DFT results

Within r²SCAN+rVV10, a film of titanium monosilicide (001) on Ge$_{4}$As$_{2}$Te$_{7}$ (0001) (remark: this method failed a lab check: work of separation) is found to have a work of separation of 0.952 J/m².